Simulation summary

Formula, Symmetry, System, Functional, Remark, Result
Mo2ReS5Se, -, "2D form, uniaxial Δa/a_0 = +2%, with a the shortest lattice vector", DFT-PBEsol, doubtful, work function Φ 4.34 eV
VCoSi, "Pnma, no. 62", -1% equibiaxial strain in (001), DFT-PBE, -, density of states within about 0.4 eV of the Fermi energy 0.779 states/eV per atom; energy relative to the unstrained structure 2.937 meV atom⁻¹; average of the two in-plane principal stresses (tension taken as positive) -3.860 GPa
ordered NiGe0.5Si0.5, "Pmm2, no. 25", [100] axis strained uniaxially by +1%, DFT-PBE, -, density of states within about 0.2 eV of the Fermi energy 0.323 states/eV per atom; average v_F 5.827 10⁵ m/s; energy relative to the unstrained structure 0.024 meV atom⁻¹; longitudinal stress in uniaxial tension (+) or compression (−) -0.038 GPa
W6PtAl, "Pm-3, no. 200", +1.5% equibiaxial strain in (001), DFT-PBE, -, density of states within about 0.2 eV of the Fermi energy 0.448 states/eV per atom; energy relative to the unstrained structure 13.13 meV atom⁻¹; average of the two in-plane principal stresses (tension taken as positive) 8.741 GPa
IrCoGe, P63/mmc, -, DFT-PBE, -, density of states within about 0.2 eV of the Fermi energy 0.691 states/eV per atom
MnS, "P6_3/mmc, no. 194", at 2.5 gigapascals, DFT (LDA), -, magnetic moment 0.00 Bohr magnetons per atom
SiTi3Se8, "P-4m2, no. 115", at 1 gigapascals, DFT-r2SCAN, -, density of states within about 0.4 eV of the Fermi energy 0.251 states/eV per atom
Sr2PtSeO6, "C2/m, no. 12", -, DFT-PBEsol, doubtful, reciprocal of the direction-averaged inverse hole effective mass 3.450 m₀